Simulation summary

| Crystal | Space group | Method | Energy of mixing from Tl2Ga2SSe3 and Tl2Al2SSe3 in the P3m1 structure [meV/atom] |
|---|---|---|---|
| Tl6Al4Ga2S3Se9 | Cm | r²SCAN+D3(BJ) | -5.621 |